First-principles data

InAg8Au2 (No. 12), (001) surface, 6.2 Å thick film
functional: GGA-PBEsol
E_vac − E_F: 4.53 eV

HfWZn4 (F-43m)
functional: MS0
remark: doubtful: the average over energy may be far from the value at the Fermi level itself, and can even change the other way
electronic DOS in a window of about ±0.4 eV centered on the Fermi energy: 0.638 states/eV per atom

Ag2Cr2SbS6 (No. 12), (010) surface, 10.7 Å thick film
functional: GGA-PBEsol
valence band maximum below the vacuum level: 5.11 eV

Heusler Ga2RhLi, Pd-on-Rh substitution, 1 out of 8
functional: HSE06 hybrid DFT
electronic DOS in a window of about ±0.4 eV centered on the Fermi energy: 0.298 states/eV per atom